| compound | space group | system | method | remark | DOS near E$_{F}$ (about ±0.4 eV) [states/eV per atom] |
|---|---|---|---|---|---|
| MgCu2O3 | P4mm | - | rev-vdW-DF2 | doubtful | 0.310 |
| HfTi6C7 | R-3m | at 12 GPa | PBEsol | - | 0.161 |